Mo at the Ga position in GaAs was studied in DD-RSH-CAM, where its ZPL energy for hole capture by the 0 charge state equals 0.85 eV, its lattice relaxation energy for hole capture by the 0 charge state equals 0.27 eV, its avg. phonon energy (h⁺ capture at q = 0) equals 22 meV, its lower bound on the electron–phonon coupling strength (Huang–Rhys S) for hole capture at defect charge 0 equals 12.5, its classical nonradiative hole-trapping barrier (defect charge 0 before capture) equals 0.30 eV and its emission peak energy for radiative hole capture in charge state 0 equals 0.57 eV.
Within r2SCAN with HSE06 band edges, Co at the Be position in tetragonal BeO (space group P42/mnm, no. 136) is found to have a ZPL energy for hole capture by the -1 charge state of 6.25 eV, a lattice relaxation energy for hole capture by the -1 charge state of 1.16 eV, an avg. phonon energy (h⁺ capture at q = -1) of 103 meV, a lower bound on the electron–phonon coupling strength (Huang–Rhys S) for hole capture at defect charge -1 of 11.2, a classical nonradiative hole-trapping barrier (defect charge -1 before capture) of 5.62 eV and an emission peak energy for radiative hole capture in charge state -1 of 5.10 eV.
Within r2SCAN with HSE06 band edges, a S vacancy in cubic Na3AsS3 (space group P213, no. 198) is found to have a ZPL energy for hole capture by the 0 charge state of 1.76 eV, a lattice relaxation energy for hole capture by the 0 charge state of 0.76 eV, an avg. phonon energy (h⁺ capture at q = 0) of 31 meV, a lower bound on the electron–phonon coupling strength (Huang–Rhys S) for hole capture at defect charge 0 of 24.5, a classical nonradiative hole-trapping barrier (defect charge 0 before capture) of 0.33 eV and an emission peak energy for radiative hole capture in charge state 0 of 1.01 eV.
Within r2SCAN with HSE06 band edges, Cr at the Al position in orthorhombic Al2Ba2O5 (space group Imma, no. 74) (Wyckoff 4e, x = 0, y = 0.25, z = 0.07) (remark: The perfect crystal gains by a distortion that a defect or a carrier set off in another calculation, so it is probably unstable at 0 K, and these numbers are for the undistorted form) is found to have a ZPL energy for hole capture by the 0 charge state of 2.28 eV, a lattice relaxation energy for hole capture by the 0 charge state of 1.41 eV, an avg. phonon energy (h⁺ capture at q = 0) of 59 meV, a lower bound on the electron–phonon coupling strength (Huang–Rhys S) for hole capture at defect charge 0 of 23.8, a classical nonradiative hole-trapping barrier (defect charge 0 before capture) of 0.13 eV and an emission peak energy for radiative hole capture in charge state 0 of 0.87 eV.